r2SCAN gives Na-site Zn (Zn_Na) in rhombohedral I6LaNaTl2 (R3) (1-in-4 replacement) a substitution energy of 3.11 eV.
LDA predicts that Si-site Pb (Pb_Si) in wurtzite-stannite Cu2MgS4Si (1-in-4 replacement) (remark: doubtful: it includes the strain energy of another functional's geometry) has a substitution energy of 2.24 eV.